Computed values

compound, case, theory, remark, average length of the stretching bonds [Å], Cartesian interatomic force constant along the bond [eV/Å²], contribution of the assigned motion to the band [%]
a-SiO2 with 4.1 surface OH sites per nm², "band of the Si-O stretch of OH bonded to Si (mixed with the bend of OH bonded to Si; motion of the slab's own bonds; the higher in wavenumber of 2 such; one mode per cell) at the reacting site before the step O-H* + SiMe3(OEt) → O-SiMe2(OEt)* + CH4, supercell cross-section 1.5 nm²", r2SCAN+rVV10, "one small patch, and a learned potential made the glass", 1.596, 32.1, 46